DFT results

With r2SCAN, we obtain for the (110) surface of monoclinic TiNbSi₄ [C2/m] (10.2 Å thick) a work function of 3.59 eV.

Calculations on a film, in (110) orientation, of PtCuAl (about 8 Å thick, with nickel in place of the outermost copper) with HISS yield a work function of 4.55 eV.

With HSE06, we obtain for the (100) surface of monoclinic Pt₂AuAg₈ [C2/m] (14.0 Å thick) a work function of 4.84 eV.

Calculations on the (11-20) surface of hexagonal ordered Mg₂IrGe₀.₅Si₀.₅ [P-6m2] (10.5 Å thick) with LDA yield a work function of 4.13 eV.

With r2SCAN, we obtain for the (110) surface of tetragonal Sc₄HfCu₅ [P4/mmm] (9.0 Å thick) a work function of 3.68 eV.

Calculations on the (010) surface of monoclinic PtNiGe₂ [P2₁/m] (5.4 Å thick) with HSE06 yield a work function of 4.69 eV.

With HSE06, we obtain for a (001) film of Mg4PdBi (about 10 Å thick (on the ordered crystal's own axes), with Cd for the outermost Mg) a work function of 3.85 eV.

Calculations on the (110) surface of tetragonal VFeGa [I4mm] (18.1 Å thick) with r2SCAN yield a work function of 4.73 eV.

With PBEsol, we obtain for a film, in (010) orientation, of NiYb (about 10 Å thick, with silver in place of the outermost nickel) (remark: doubtful) a work function of 3.51 eV.

With PBEsol, we obtain for the (010) surface of monoclinic PtNiZn₃ [C2/c] (13.6 Å thick) a work function of 3.86 eV.

Calculations on the (10-10) surface of hexagonal BaPd₂Ga [P6₃/mmc] (3.8 Å thick) with r2SCAN yield a work function of 2.64 eV.

Calculations on the (100) surface of orthorhombic ordered Ta₀.₇₅Nb₀.₂₅N [Imm2] (4.4 Å thick) with PBEsol yield a work function of 4.13 eV.

Calculations on the (100) surface of tetragonal ordered Hf₀.₅Ti₁.₅P [I4mm] (7.2 Å thick) with r2SCAN yield a work function of 3.76 eV.

With LDA, we obtain for the (010) surface of monoclinic Sc₃Co₂Si₄ [C2/m] (5.8 Å thick) a work function of 4.11 eV.

With HSE06, we obtain for the (10-10) surface of hexagonal Hf₃Au₂CuAl₃ [P-62m] (17.5 Å thick) a work function of 4.10 eV.

With r²SCAN+rVV10, we obtain for the (11-20) surface of rhombohedral Y₂SiSe [R-3m] (10.1 Å thick) a work function of 3.79 eV.

Calculations on the (10-10) surface of rhombohedral ScRh₄Ga₃ [R-3m] (6.2 Å thick) with HSE06 yield a work function of 4.14 eV.

Calculations on the (0001) surface of trigonal Fe₂Al [P-3m1] (5.1 Å thick) with PBEsol+SOC yield a work function of 4.53 eV.

Calculations on the (110) surface of tetragonal ScHfRuCo [P4mm] (8.9 Å thick) with PBEsol yield a work function of 4.26 eV.

Calculations on the (001) surface of tetragonal Mg₈Ga [I4/mmm] (4.4 Å thick) with WC yield a work function of 2.87 eV.

Calculations on a film, in (10-10) orientation, of TiCr₂ (about 8 Å thick, with molybdenum in place of the outermost chromium) with r2SCAN yield a work function of 4.04 eV.

Calculations on a film, in (110) orientation, of Sr₂Ir (about 8 Å thick, with cobalt in place of the outermost iridium) with r2SCAN (remark: doubtful: the cell isn't fully relaxed) yield a work function of 2.73 eV.

Calculations on a sheet of IrPt2S6 [C2/m] (2 layers) with r²SCAN+SOC yield a work function of 6.16 eV.

With PBEsol, we obtain for the (11-20) surface of trigonal ordered Zr₀.₅Ti₀.₅NbN₂ [P3m1] (6.0 Å thick) a work function of 3.77 eV.

Calculations on the (110) surface of tetragonal Sc₃Ru₂Cu [P4/mmm] (9.1 Å thick) with r2SCAN yield a work function of 4.00 eV.

Calculations on the (11-20) surface of rhombohedral GeSi₃C [R-3m] (7.2 Å thick) with mBEEF yield a work function of 5.06 eV.

With HSE06, we obtain for a freestanding sheet of PtPdTe₃Se (remark: doubtful) a work function of 5.21 eV.

Calculations on the (001) surface of orthorhombic Pt₆Ni₅P [Immm] (11.5 Å thick) with r2SCAN yield a work function of 5.23 eV.

Calculations on the (100) surface of tetragonal La₂AgGa₂ [P4/mbm] (14.2 Å thick) with LDA yield a work function of 3.31 eV.

With rev-vdW-DF2, we obtain for a film, in (110) orientation, of HfAl (about 12 Å thick, with zirconium in place of the outermost hafnium) a work function of 3.29 eV.

With rev-vdW-DF2, we obtain for the (110) surface of Sr6GeN2 [C2/m] (9.5 Å film) a work function of 2.18 eV.

With r2SCAN, we obtain for the (11-20) surface of Nb2GaC [R-3m] (7.8 Å film) a work function of 3.52 eV.